Simulation summary

PBE0-D3(BJ) on r2SCAN+rVV10 geometries run on glassy SiO2, one He atom, most stable site in a single supercell, center 3.03 Å from the nearest unperturbed host atom, shortest guest–host distance d(He–O) = 3.04 Å (remark: not checked against measurements; a learned potential made the glass) finished: insertion energy (from the gas phase, negative when bound) = -0.05 eV
r2SCAN + Landauer transport run on Σ25 (430)[001] symmetric tilt grain boundary in CsCl-type RuAl (remark: this method missed its lab check on pure metals' clean boundaries; may depend on the cell's size) finished: area-normalized resistance = 0.849 fΩ m², mean electron reflectance = 53.5 %, Landauer–Büttiker conductance per unit area = 0.6309 ×10¹⁵ S/m²
r2SCAN+rVV10 run on HfO2 (polar orthorhombic Pca2₁) doped with Nd on 6.25% of the cation sublattice and charge-balanced by vacancies on 1.56% of O sites, coherently strained (111) film, 0% biaxial, disorder represented by one Hf30Nd2O63 quasirandom cell, single ferroelectric domain, 1-axis long, 3-axis parallel to the fluorite-referenced polarization (remark: not checked against measurements) finished: piezoelectric modulus d33,f of a laterally clamped film along the surface normal = -2.65 pm/V
RPBE run on NiSi (space group Pnma), MnP structure, setting with c > a > b, under uniaxial compressive stress along [001] (remark: the structure may change to another form before the highest stress; not well converged with the k-mesh, so an early peak may not be real) finished: σ_true (compression positive) at compressive strain ε = 22% = 16.5 GPa, σ_true (compression positive) at compressive strain ε = 22.5% = 16.7 GPa, σ_true (compression positive) at compressive strain ε = 23% = 17.7 GPa, σ_true (compression positive) at compressive strain ε = 24% = 21.0 GPa, σ_true (compression positive) at compressive strain ε = 26% = 26.6 GPa
r2SCAN-D4//ωB97X-D3(BJ) run on gas-phase electron-impact dissociative ionization e + MoCl6 → MoCl5⁺ + Cl + 2e (remark: not checked against measurements) finished: thermochemical threshold at 0 K = 10.59 eV
r2SCAN+rVV10 run on Hf0.5Zr0.5O2 (polar orthorhombic Pca2₁) doped with In on 12.5% of the cation sublattice and charge-balanced by vacancies on 3.12% of O sites, mechanically free, single Hf14Zr14In4O62 SQS, monodomain, long axis as 1, polarization as 3, sign of P taken from the fluorite reference (remark: functionals disagree widely) finished: clamped-ion piezoelectric coefficient e33 = 0.50 C m⁻², ion-relaxation contribution to e33 = -0.95 C m⁻²
r2SCAN+rVV10 run on AlMe2Cl adsorbed on AlN(10-10), with one OH on each top Al and one H on each top N, coverage 1.08 × 10¹⁴ cm⁻², molecular state (remark: the surface is metastable, as it has a lower form) finished: slab deformation energy = 0.48 eV, adsorbate preparation energy = 0.43 eV, interaction energy of adsorbate and substrate frozen in their adsorbed geometries = -2.71 eV, adsorption energy contribution from nonlocal vdW correlation = -0.34 eV
scalar-relativistic PBE0 run on Mo–In pair (neutral atoms, isolated), lowest electronic state found, classical scattering, repulsive part of the potential, vs. center-of-mass energy (remark: not checked against measurements) finished: transport cross-section σ_tr at E = 100 eV = 5.26 Å², transport cross-section σ_tr at E = 300 eV = 3.28 Å², transport cross-section σ_tr at E = 1000 eV = 1.85 Å², transport cross-section σ_tr at E = 3000 eV = 1.01 Å²
rev-vdW-DF2//r2SCAN+rVV10 run on amorphous WO3 with 4.1 OH per nm² (a model of tungsten's native oxide), reaction [C4H9S]* + MoCl5 → Cl* + [C4H9S]MoCl4 at a full inhibitor layer of butanethiol (bound by BuSH + OH* → C4H9S* + H2O; 4.1 per nm²), 1.46 nm² cell (remark: not checked against measurements; a lower path may exist; an unconfirmed saddle; one patch of a glass that a learned potential made) finished: ΔE‡ relative to the separated reactants = 0.45 eV, activation energy from the adsorbed state = 1.00 eV
CCSD(T)//PBE0-D3(BJ) run on gas-phase reaction WHF4 → WF3 + HF (remark: not checked against measurements; the products need a change of spin) finished: ΔH‡_298K for a single step = 190.3 kJ mol⁻¹
rev-vdW-DF2 run on bare Mo(110), band of the in-plane vibration of H bonded to three Mo (the higher in wavenumber of 2 such; one mode per cell) at the reacting site before the step Cl* + H* → HCl (earlier: HCl dissociates at a bond to H), 1.1 nm² cell (remark: not checked against measurements) finished: I_IR per cell (E ⊥ surface) = 0.2 km/mol
r2SCAN run on monoclinic O2Zr, Mg_Zr, defect charge of 0 (remark: such values missed their lab check, which had only other elements) finished: defect-induced change in the 3d binding energy of one zirconium atom 3.2 Å from the center of the defect (initial-state model, relative to the perfect crystal) = -0.14 eV, zirconium 3d initial-state core-level shift (CLS) in binding energy with respect to the pristine crystal, for the one atom with the lower value among 2 inequivalent types 3.4 Å from the center of the defect = -0.07 eV, initial-state chemical shift of the zirconium 3d binding energy, referenced to the perfect lattice, for the atom with the higher value of 2 distinct kinds lying 3.4 Å from the centre of the defect = 0.07 eV, zirconium 3d initial-state core-level shift (CLS) in binding energy with respect to the pristine crystal, for the one atom with the lower value among 2 inequivalent types 3.5 Å from the center of the defect = -0.03 eV, initial-state chemical shift of the zirconium 3d binding energy, referenced to the perfect lattice, for the atom with the higher value of 2 distinct kinds lying 3.5 Å from the centre of the defect = 0.07 eV, defect-induced change in the 3d binding energy of one zirconium atom 3.6 Å from the center of the defect (initial-state model, relative to the perfect crystal) = 0.16 eV
PBEsol on r2SCAN geometries run on NTi (space group Fm-3m), vacancy-mediated migration of Na, Ti-substitutional, in a pair with V_Ti, rich limits at Δμ_i = 0 or zero vacancy formation energy, whichever is reached first, without other compounds (remark: the same calculation in r2SCAN missed its lab check; diffusion in real samples may be far faster) finished: activation energy for diffusion including vacancy formation in the titanium-rich limit = 6.49 eV, activation energy for diffusion including vacancy formation in the nitrogen-rich limit = 3.95 eV
harmonic transition-state theory on rev-vdW-DF2 run on the reaction cyclo[C(CH)CHCHCHCH]* + O* → cyclo[C(C)CHCHCHCH]* + OH* on Ru(0001) (remark: this method missed its lab check on barriers) finished: base-10 logarithm of the per-site forward rate constant in s⁻¹ at 200 °C and unit coverages = -1.1, base-10 logarithm of the per-site forward rate constant in s⁻¹ at 300 °C and unit coverages = 1.4, base-10 logarithm of the per-site forward rate constant in s⁻¹ at 400 °C and unit coverages = 3.2, log10(k_rev/s⁻¹) at 300 °C, per site at unit coverages = 5.2
B3LYP-D4/C-PCM run on the first transition state in the aqueous cleavage of the Si-O bond of Si(CH3)(OH)2-OSi(OH)3 (a cluster model of a low-k organosilicate) by HF2⁻, 3 further explicit waters, etchant at 1 mol/L, associative path; at this point: Si-F forms and H transfer finished: r(Si–O_leaving) = 1.652 Å, imaginary frequency (absolute value) = 149 1/cm, internuclear distance of the nascent Si–F bond = 2.135 Å, angle between the forming bond and the leaving-group bond = 85 deg
PBE0-D3(BJ) run on gas-phase reaction In(SiMe3)3 → In(SiMe3)2 + SiMe3 (remark: not checked against measurements) finished: ΔH_diss(298 K) of the bond = 242.2 kJ mol⁻¹, reaction entropy at 298 K and 1 bar = 182 J/(mol K)
r2SCAN on HSE06 geometries run on tetragonal rutile O2Sn, nearest-neighbor N_O–V_O pair, charge +2, spin 1/2, about C2v symmetry, nucleus: O with 3 Sn at 1.96 to 2.06 Å, 3.32 Å from the atom with the most spin, mean of 2 alike (remark: in a test radical the isotropic part was over 25% off the all-electron value) finished: Fermi contact hyperfine coupling a_iso of ¹⁷O = 0.86 MHz, anisotropic part b of the ¹⁷O hyperfine interaction (A∥ = a_iso + 2b) = 0.09 MHz
r2SCAN + harmonic transition-state theory run on IrSi (space group Pnma), O migration by the interstitial mechanism, in the fastest direction, along [010], under 1 bar each of H2O and H2, as if the solution stayed dilute and no compound formed (remark: not checked against measurements; one hop wasn't confirmed by a DFT saddle, so a barrier may be higher) finished: log10 permeability in atoms/(m·s) at 100 °C = -17.0, log10 permeability in atoms/(m·s) at 400 °C = -0.6, log10 permeability in atoms/(m·s) at 800 °C = 7.2
r2SCAN run on non-crystalline InGaZnO4, O atom (bonded to 2 In and 1 Ga; to 2 In, 1 Ga and 1 Zn without the defect; 1.95 Å from the defect) at an O vacancy (charge +2; the missing O was bonded to 1 In, 1 Ga and 1 Zn; nearest metals In at 2.1 Å, Zn at 2.2 Å, Ga at 2.4 Å, Zn at 2.9 Å and Zn at 3.0 Å) (remark: such values missed their lab check; a learned potential made the glass) finished: ¹⁷O C_Q = 6.12 MHz, quadrupole asymmetry parameter η = 0.09
r2SCAN run on amorphous In-Ga-Zn oxide (In:Ga:Zn = 1:1:4), O atom (bonded to 1 In and 3 Zn; 3.97 Å from the defect) at an O vacancy holding one H (charge -1; as H on metal; the missing O was bonded to 1 In, 1 Ga and 2 Zn; nearest metals Zn at 1.6 Å, In at 1.6 Å, Zn at 2.1 Å, Zn at 2.4 Å and Ga at 2.9 Å) (remark: such values missed their lab check; a learned potential made the glass; it may ionize in a larger cell; metals trap two of the electrons, and in HSE06 such forms are almost never as stable as charge +1) finished: ¹⁷O C_Q = 1.89 MHz, quadrupole asymmetry parameter η = 0.76
r2SCAN run on B3 AlP, S_P finished: net atomic charge of S from Bader analysis, defect charge state +1 = -1.66 e
optB88-vdW//rev-vdW-DF2 run on CH3CCH adsorbed on Si-terminated MnP-type RhSi(011) (axes b < a < c) (remark: the same calculation in rev-vdW-DF2 missed its lab check) finished: adsorption energy ΔE_ads (exothermic negative) = -2.06 eV, reaction energy of formation from gaseous CH4 and gaseous H2 = 2.71 eV
r2SCAN run on baddeleyite-type HfO2, Os_Hf, M_tot = 1 μ_B at q = -3, M_tot = 0 μ_B at q = -4, metastable state at q = -3 (remark: one charge is never the lowest (negative U); such barriers missed their lab check, and real ones can be far lower) finished: classical thermal barrier for electron capture from the 1D configuration-coordinate model, starting charge state -3 = 0.02 eV, electron capture barrier from Marcus theory (initial charge state -3) = 0.02 eV
B2GP-PLYP-D3(BJ)//ωB97X-D3(BJ) run on gas-phase dissociative electron attachment e⁻ + Te(SiMe3)F → TeF⁻ + SiMe3 (remark: not checked against measurements) finished: thermochemical threshold at 0 K = 0.77 eV